DFT results

| crystal | case | functional | result |
|---|---|---|---|
| an isolated pair of neutral Kr and Tc atoms | lowest electronic state found | scalar-relativistic r²SCAN | highest occupied molecular orbital (HOMO) energy at r = 0.7 Å -4.93 eV; highest occupied molecular orbital (HOMO) energy at r = 0.8 Å -5.24 eV; highest occupied molecular orbital (HOMO) energy at r = 0.9 Å -5.09 eV; highest occupied molecular orbital (HOMO) energy at r = 1 Å -4.58 eV; highest occupied molecular orbital (HOMO) energy at r = 1.1 Å -4.87 eV; highest occupied molecular orbital (HOMO) energy at r = 1.2 Å -4.55 eV |
| isolated neutral Ar–Br diatomic system | putative electronic ground state | scalar-relativistic r²SCAN | highest occupied molecular orbital (HOMO) energy at r = 0.2 Å -4.74 eV; highest occupied molecular orbital (HOMO) energy at r = 0.25 Å -5.38 eV; highest occupied molecular orbital (HOMO) energy at r = 0.3 Å -5.47 eV; highest occupied molecular orbital (HOMO) energy at r = 0.35 Å -5.46 eV; highest occupied molecular orbital (HOMO) energy at r = 0.4 Å -4.71 eV; highest occupied molecular orbital (HOMO) energy at r = 0.45 Å -3.86 eV |
| isolated neutral B–K diatomic system | putative electronic ground state | scalar-relativistic r²SCAN | highest occupied molecular orbital (HOMO) energy at r = 1.3 Å -4.12 eV; highest occupied molecular orbital (HOMO) energy at r = 1.4 Å -4.11 eV; highest occupied molecular orbital (HOMO) energy at r = 1.5 Å -3.87 eV; highest occupied molecular orbital (HOMO) energy at r = 1.6 Å -3.64 eV; highest occupied molecular orbital (HOMO) energy at r = 1.8 Å -3.29 eV; highest occupied molecular orbital (HOMO) energy at r = 2 Å -3.03 eV |
| isolated neutral Zr–Sb diatomic system | putative electronic ground state | scalar-relativistic r²SCAN | highest occupied molecular orbital (HOMO) energy at r = 0.35 Å -4.66 eV; highest occupied molecular orbital (HOMO) energy at r = 0.4 Å -3.71 eV; highest occupied molecular orbital (HOMO) energy at r = 0.45 Å -3.30 eV; highest occupied molecular orbital (HOMO) energy at r = 0.5 Å -4.05 eV; highest occupied molecular orbital (HOMO) energy at r = 0.6 Å -4.06 eV; highest occupied molecular orbital (HOMO) energy at r = 0.7 Å -4.39 eV |
| isolated neutral He–Si diatomic system | putative electronic ground state | scalar-relativistic r²SCAN | highest occupied molecular orbital (HOMO) energy at r = 0.6 Å -5.81 eV; highest occupied molecular orbital (HOMO) energy at r = 0.7 Å -5.70 eV; highest occupied molecular orbital (HOMO) energy at r = 0.8 Å -5.61 eV; highest occupied molecular orbital (HOMO) energy at r = 0.9 Å -5.51 eV; highest occupied molecular orbital (HOMO) energy at r = 1 Å -5.41 eV; highest occupied molecular orbital (HOMO) energy at r = 1.1 Å -5.29 eV |
| isolated neutral Be–V diatomic system | putative electronic ground state | scalar-relativistic r²SCAN | highest occupied molecular orbital (HOMO) energy at r = 0.3 Å -4.60 eV; highest occupied molecular orbital (HOMO) energy at r = 0.35 Å -4.64 eV; highest occupied molecular orbital (HOMO) energy at r = 0.4 Å -4.64 eV; highest occupied molecular orbital (HOMO) energy at r = 0.45 Å -3.87 eV; highest occupied molecular orbital (HOMO) energy at r = 0.5 Å -3.27 eV; highest occupied molecular orbital (HOMO) energy at r = 0.6 Å -2.70 eV |
| an isolated pair of neutral Ar and Ti atoms | lowest electronic state found | scalar-relativistic r²SCAN | highest occupied molecular orbital (HOMO) energy at r = 1.1 Å -3.99 eV; highest occupied molecular orbital (HOMO) energy at r = 1.2 Å -3.34 eV; highest occupied molecular orbital (HOMO) energy at r = 1.3 Å -3.15 eV; highest occupied molecular orbital (HOMO) energy at r = 1.4 Å -3.10 eV; highest occupied molecular orbital (HOMO) energy at r = 1.5 Å -3.14 eV; highest occupied molecular orbital (HOMO) energy at r = 1.6 Å -3.24 eV |
| isolated neutral Ni–Mo diatomic system | putative electronic ground state | scalar-relativistic r²SCAN | highest occupied molecular orbital (HOMO) energy at r = 1.2 Å -4.23 eV; highest occupied molecular orbital (HOMO) energy at r = 1.3 Å -4.03 eV; highest occupied molecular orbital (HOMO) energy at r = 1.4 Å -3.83 eV; highest occupied molecular orbital (HOMO) energy at r = 1.5 Å -3.71 eV; highest occupied molecular orbital (HOMO) energy at r = 1.6 Å -3.70 eV; highest occupied molecular orbital (HOMO) energy at r = 1.8 Å -3.80 eV |
| an isolated pair of neutral Ca and Ba atoms | lowest electronic state found | scalar-relativistic r²SCAN | highest occupied molecular orbital (HOMO) energy at r = 0.7 Å -3.63 eV; highest occupied molecular orbital (HOMO) energy at r = 0.8 Å -3.76 eV; highest occupied molecular orbital (HOMO) energy at r = 0.9 Å -3.70 eV; highest occupied molecular orbital (HOMO) energy at r = 1 Å -3.39 eV; highest occupied molecular orbital (HOMO) energy at r = 1.1 Å -3.24 eV; highest occupied molecular orbital (HOMO) energy at r = 1.2 Å -3.60 eV |
| isolated neutral C–K diatomic system | putative electronic ground state | scalar-relativistic r²SCAN | highest occupied molecular orbital (HOMO) energy at r = 0.8 Å -3.79 eV; highest occupied molecular orbital (HOMO) energy at r = 0.9 Å -3.83 eV; highest occupied molecular orbital (HOMO) energy at r = 1 Å -3.88 eV; highest occupied molecular orbital (HOMO) energy at r = 1.1 Å -3.85 eV; highest occupied molecular orbital (HOMO) energy at r = 1.2 Å -3.71 eV; highest occupied molecular orbital (HOMO) energy at r = 1.3 Å -3.51 eV |
| isolated neutral O–Au diatomic system | putative electronic ground state | scalar-relativistic r²SCAN | highest occupied molecular orbital (HOMO) energy at r = 1.8 Å -6.29 eV |
| isolated neutral Ar–Sc diatomic system | putative electronic ground state | scalar-relativistic r²SCAN | highest occupied molecular orbital (HOMO) energy at r = 0.2 Å -5.71 eV; highest occupied molecular orbital (HOMO) energy at r = 0.25 Å -4.39 eV; highest occupied molecular orbital (HOMO) energy at r = 0.3 Å -3.49 eV; highest occupied molecular orbital (HOMO) energy at r = 0.35 Å -3.26 eV; highest occupied molecular orbital (HOMO) energy at r = 0.4 Å -3.20 eV; highest occupied molecular orbital (HOMO) energy at r = 0.45 Å -3.54 eV |
| isolated neutral Cl–Ta diatomic system | putative electronic ground state | scalar-relativistic r²SCAN | highest occupied molecular orbital (HOMO) energy at r = 0.7 Å -3.76 eV; highest occupied molecular orbital (HOMO) energy at r = 0.8 Å -4.27 eV; highest occupied molecular orbital (HOMO) energy at r = 0.9 Å -4.39 eV; highest occupied molecular orbital (HOMO) energy at r = 1 Å -4.08 eV; highest occupied molecular orbital (HOMO) energy at r = 1.1 Å -4.18 eV; highest occupied molecular orbital (HOMO) energy at r = 1.2 Å -4.67 eV |
| isolated neutral La–Lu diatomic system | putative electronic ground state | scalar-relativistic r²SCAN | highest occupied molecular orbital (HOMO) energy at r = 1.5 Å -3.41 eV; highest occupied molecular orbital (HOMO) energy at r = 1.6 Å -2.99 eV; highest occupied molecular orbital (HOMO) energy at r = 1.8 Å -2.53 eV; highest occupied molecular orbital (HOMO) energy at r = 2 Å -2.55 eV; highest occupied molecular orbital (HOMO) energy at r = 2.2 Å -2.74 eV; highest occupied molecular orbital (HOMO) energy at r = 2.4 Å -2.86 eV |
| isolated neutral Mo–Pb diatomic system | putative electronic ground state | scalar-relativistic r²SCAN | highest occupied molecular orbital (HOMO) energy at r = 0.9 Å -4.61 eV; highest occupied molecular orbital (HOMO) energy at r = 1 Å -4.59 eV; highest occupied molecular orbital (HOMO) energy at r = 1.1 Å -4.55 eV; highest occupied molecular orbital (HOMO) energy at r = 1.2 Å -4.56 eV; highest occupied molecular orbital (HOMO) energy at r = 1.3 Å -4.07 eV; highest occupied molecular orbital (HOMO) energy at r = 1.4 Å -4.42 eV |
| isolated neutral C–Zn diatomic system | putative electronic ground state | scalar-relativistic r²SCAN | highest occupied molecular orbital (HOMO) energy at r = 0.9 Å -5.43 eV; highest occupied molecular orbital (HOMO) energy at r = 1 Å -5.84 eV; highest occupied molecular orbital (HOMO) energy at r = 1.1 Å -5.93 eV; highest occupied molecular orbital (HOMO) energy at r = 1.2 Å -5.99 eV; highest occupied molecular orbital (HOMO) energy at r = 1.3 Å -6.03 eV; highest occupied molecular orbital (HOMO) energy at r = 1.4 Å -6.07 eV |
| isolated neutral He–Pd diatomic system | putative electronic ground state | scalar-relativistic r²SCAN | highest occupied molecular orbital (HOMO) energy at r = 0.7 Å -5.87 eV; highest occupied molecular orbital (HOMO) energy at r = 0.8 Å -5.80 eV; highest occupied molecular orbital (HOMO) energy at r = 0.9 Å -5.67 eV; highest occupied molecular orbital (HOMO) energy at r = 1 Å -5.51 eV; highest occupied molecular orbital (HOMO) energy at r = 1.1 Å -5.32 eV; highest occupied molecular orbital (HOMO) energy at r = 1.2 Å -5.13 eV |
| isolated neutral Br–La diatomic system | putative electronic ground state | scalar-relativistic r²SCAN | highest occupied molecular orbital (HOMO) energy at r = 2.2 Å -2.78 eV; highest occupied molecular orbital (HOMO) energy at r = 2.4 Å -3.01 eV |
| isolated neutral Zn–Sr diatomic system | putative electronic ground state | scalar-relativistic r²SCAN | highest occupied molecular orbital (HOMO) energy at r = 0.25 Å -3.63 eV; highest occupied molecular orbital (HOMO) energy at r = 0.3 Å -3.91 eV; highest occupied molecular orbital (HOMO) energy at r = 0.35 Å -4.69 eV; highest occupied molecular orbital (HOMO) energy at r = 0.4 Å -6.15 eV; highest occupied molecular orbital (HOMO) energy at r = 0.45 Å -4.17 eV; highest occupied molecular orbital (HOMO) energy at r = 0.5 Å -3.15 eV |
| isolated neutral In–W diatomic system | putative electronic ground state | scalar-relativistic r²SCAN | highest occupied molecular orbital (HOMO) energy at r = 0.4 Å -5.04 eV; highest occupied molecular orbital (HOMO) energy at r = 0.45 Å -4.89 eV; highest occupied molecular orbital (HOMO) energy at r = 0.5 Å -4.68 eV; highest occupied molecular orbital (HOMO) energy at r = 0.6 Å -4.98 eV; highest occupied molecular orbital (HOMO) energy at r = 0.7 Å -4.62 eV; highest occupied molecular orbital (HOMO) energy at r = 0.8 Å -4.37 eV |
| isolated neutral Kr–Ru diatomic system | putative electronic ground state | scalar-relativistic r²SCAN | highest occupied molecular orbital (HOMO) energy at r = 1.4 Å -4.88 eV; highest occupied molecular orbital (HOMO) energy at r = 1.5 Å -4.35 eV; highest occupied molecular orbital (HOMO) energy at r = 1.6 Å -4.26 eV; highest occupied molecular orbital (HOMO) energy at r = 1.8 Å -4.08 eV; highest occupied molecular orbital (HOMO) energy at r = 2 Å -3.86 eV; highest occupied molecular orbital (HOMO) energy at r = 2.2 Å -3.57 eV |
| isolated neutral Ni–Nb diatomic system | putative electronic ground state | scalar-relativistic r²SCAN | highest occupied molecular orbital (HOMO) energy at r = 0.25 Å -4.29 eV; highest occupied molecular orbital (HOMO) energy at r = 0.3 Å -4.52 eV; highest occupied molecular orbital (HOMO) energy at r = 0.35 Å -4.13 eV; highest occupied molecular orbital (HOMO) energy at r = 0.4 Å -3.38 eV; highest occupied molecular orbital (HOMO) energy at r = 0.45 Å -2.86 eV; highest occupied molecular orbital (HOMO) energy at r = 0.5 Å -3.41 eV |
| isolated neutral Be–Se diatomic system | putative electronic ground state | scalar-relativistic r²SCAN | highest occupied molecular orbital (HOMO) energy at r = 0.1 Å -2.71 eV; highest occupied molecular orbital (HOMO) energy at r = 0.125 Å -2.62 eV; highest occupied molecular orbital (HOMO) energy at r = 0.15 Å -2.79 eV; highest occupied molecular orbital (HOMO) energy at r = 0.2 Å -3.02 eV; highest occupied molecular orbital (HOMO) energy at r = 0.25 Å -3.04 eV; highest occupied molecular orbital (HOMO) energy at r = 0.3 Å -3.06 eV |
| isolated neutral N–Fe diatomic system | putative electronic ground state | scalar-relativistic r²SCAN | highest occupied molecular orbital (HOMO) energy at r = 0.9 Å -3.67 eV; highest occupied molecular orbital (HOMO) energy at r = 1 Å -3.94 eV; highest occupied molecular orbital (HOMO) energy at r = 1.1 Å -3.91 eV; highest occupied molecular orbital (HOMO) energy at r = 1.2 Å -3.92 eV; highest occupied molecular orbital (HOMO) energy at r = 1.3 Å -4.45 eV; highest occupied molecular orbital (HOMO) energy at r = 1.4 Å -4.69 eV |